{"compound": "Nb1 S1 Se3 W1", "space_group": "No. 8", "method": "LDA", "remark": "doubtful: it includes the strain energy of another functional's geometry", "energy of mixing from NbWS4 and NbWSe4 in the Pm structure [meV/atom]": 4.924}